| compound | symmetry | system | method | result |
|---|---|---|---|---|
| Ga<sub>2</sub>BAs<sub>3</sub> | I-4m2 | neutral antisite As on the B sublattice, 54-atom cell, μ<sub>i</sub> = μ<sub>i</sub>(pure element) | PET-OMat-S (machine-learned potential) | E<sub>form</sub> 0.14 eV |
| Ba2Au4ZnGe3 | P-4m2 | - | r2SCAN meta-GGA | N(E) within ~0.4 eV of E<sub>F</sub> 0.419 states/eV per atom |
| RhPt<sub>3</sub>Sb<sub>8</sub> | R-3 | (0001) slab, 3.7 Å thick | PET-OMat-S (machine-learned potential) | surface formation energy 0.52 J m-2 |
| Sn2Sb2Se5 | P-3m1 | - | rVV10 | calculated energy gap between occupied and unoccupied states 0.000 eV |